Computed values

Within r2SCAN, Ti3Ni4P4 (#71) is found to have a volume-normalised absorption cross-section of a small spherical particle in water over 400–700 nm of 14 μm²/μm³ and a volume-normalised absorption cross-section of a small spherical particle in water over 700–1350 nm of 5.3 μm²/μm³.